Calculated properties

Nd2Fe17N3 in R-3m | r2SCAN | nearest neighbours (Fe–N) 1.91 Å | nearest neighbours (Fe–Fe) 2.39 Å | nearest neighbours (Nd–N) 2.54 Å
C14H4N2O8Zn2 in P42/mnm | r2SCAN+rVV10 | nearest neighbours (C–H) 1.08 Å | nearest neighbours (C–O) 1.25 Å | nearest neighbours (C–N) 1.32 Å | nearest neighbours (C–C) 1.38 Å | nearest neighbours (Zn–O) 1.95 Å
Al2RhCoFe2Hf2 in P-4m2, No. 115 | r2SCAN | nearest neighbours (Hf–Co) 2.59 Å | nearest neighbours (Hf–Fe) 2.59 Å | nearest neighbours (Fe–Al) 2.61 Å | nearest neighbours (Rh–Al) 2.62 Å
BiCrSe2 in P21/m | r2SCAN+rVV10 | nearest neighbours (Cr–Se) 2.51 Å | nearest neighbours (Bi–Se) 2.90 Å
NbEu3O7 in P-1, No. 2 | r2SCAN | nearest neighbours (Nb–O) 1.96 Å | nearest neighbours (Eu–O) 2.19 Å
K4(H2P2O7)2·H2O in C2/c, No. 15 | r2SCAN | nearest neighbours (H–O) 0.97 Å | nearest neighbours (P–O) 1.49 Å | nearest neighbours (K–O) 2.69 Å
AlNiTa4 in P4/mcc, No. 124 | r2SCAN | nearest neighbours (Al–Al) 2.48 Å | nearest neighbours (Ni–Ni) 2.48 Å | nearest neighbours (Ta–Ni) 2.59 Å
MnErSi in Pnma, No. 62 | r2SCAN | nearest neighbours (Mn–Si) 2.53 Å | nearest neighbours (Er–Si) 2.94 Å
RuSbO4 in P21/c, No. 14 | r2SCAN | nearest neighbours (Sb–O) 2.00 Å | nearest neighbours (Ru–O) 2.01 Å
Pd8Ga2B in C2/m | r2SCAN | nearest neighbours (Pd–B) 2.09 Å | nearest neighbours (Pd–Ga) 2.46 Å
C6H4N2S2 in P212121, No. 19 | r2SCAN+rVV10 | nearest neighbours (C–H) 1.08 Å | nearest neighbours (C–N) 1.31 Å | nearest neighbours (C–C) 1.37 Å | nearest neighbours (C–S) 1.71 Å
GaMn2Ti5 in I4/mmm, No. 139 | r2SCAN | nearest neighbours (Ti–Mn) 2.55 Å | nearest neighbours (Ti–Ga) 2.83 Å | nearest neighbours (Ti–Ti) 2.83 Å
AlPtSc2 in P4/mmm, No. 123 | r2SCAN | nearest neighbours (Sc–Pt) 2.84 Å | nearest neighbours (Sc–Al) 2.92 Å
AlNbTa14 in Cmmm, No. 65 | r2SCAN | nearest neighbours (Ta–Nb) 2.81 Å | nearest neighbours (Ta–Ta) 2.84 Å | nearest neighbours (Ta–Al) 2.86 Å
Mg2Fr2Te3 in C2/m, No. 12 | r2SCAN+rVV10 | nearest neighbours (Mg–Te) 2.70 Å | nearest neighbours (Fr–Te) 3.76 Å
Tl6SBr4 in P4/mnc, No. 128 | r2SCAN+rVV10 | nearest neighbours (Tl–S) 2.85 Å | nearest neighbours (Tl–Br) 3.27 Å
PaCrBi2O6 in P1, No. 1 | r2SCAN+U | nearest neighbours (Cr–O) 1.95 Å | nearest neighbours (Pa–O) 2.05 Å | nearest neighbours (Bi–O) 2.13 Å
Zr6GeP2 in P-62m | r2SCAN | nearest neighbours (Zr–Ge) 2.68 Å | nearest neighbours (Zr–P) 2.71 Å
Ru4Gd3Si12 in Cmce, No. 64 | r2SCAN | nearest neighbours (Ru–Si) 2.33 Å | nearest neighbours (Gd–Si) 2.97 Å
CsCm2F8 in C2/m, No. 12 | r2SCAN | nearest neighbours (Cm–F) 2.28 Å | nearest neighbours (Cs–F) 2.99 Å
Pd3NiSe4 in P42/m, No. 84 | r2SCAN | nearest neighbours (Ni–Se) 2.31 Å | nearest neighbours (Pd–Se) 2.46 Å
AlPtNbTi in Pmmm, No. 47 | r2SCAN | nearest neighbours (Pt–Al) 2.76 Å | nearest neighbours (Ti–Nb) 2.76 Å
CaSrSi in F-43m, No. 216 | r2SCAN | nearest neighbours (Ca–Si) 3.20 Å | nearest neighbours (Sr–Si) 3.20 Å
ScZrGe in P-62m | r2SCAN | nearest neighbours (Sc–Ge) 2.71 Å | nearest neighbours (Zr–Ge) 2.95 Å
Na4SbO5 in I4 | r2SCAN | nearest neighbours (Sb–O) 1.92 Å | nearest neighbours (Na–O) 2.28 Å
C12H12AgCuN3O7 in P-1, No. 2 | r2SCAN+rVV10 | nearest neighbours (C–H) 1.09 Å | nearest neighbours (C–N) 1.16 Å | nearest neighbours (O–N) 1.23 Å | nearest neighbours (C–O) 1.26 Å | nearest neighbours (C–C) 1.40 Å | nearest neighbours (Cu–O) 1.92 Å
Ru2NiBaO8 in C2/m, No. 12 | r2SCAN+U | nearest neighbours (Ru–O) 1.75 Å | nearest neighbours (Ni–O) 1.98 Å | nearest neighbours (Ba–O) 2.72 Å
Bi3Pd7 in C2/m, No. 12 | r2SCAN | nearest neighbours (Pd–Bi) 2.79 Å | nearest neighbours (Pd–Pd) 2.88 Å
Ni3TeO8 in P2, No. 3 | r2SCAN+U | nearest neighbours (Ni–O) 1.89 Å | nearest neighbours (Te–O) 1.91 Å
PbSb2Po4 in R-3m | r2SCAN+rVV10 | nearest neighbours (Sb–Po) 3.10 Å | nearest neighbours (Pb–Po) 3.28 Å
Pt4Sr3As4 in Pmmm, No. 47 | r2SCAN | nearest neighbours (Pt–As) 2.43 Å | nearest neighbours (Sr–Pt) 3.24 Å | nearest neighbours (Sr–As) 3.25 Å
ZnV2O6 in C2/c | r2SCAN | nearest neighbours (V–O) 1.70 Å | nearest neighbours (Zn–O) 2.09 Å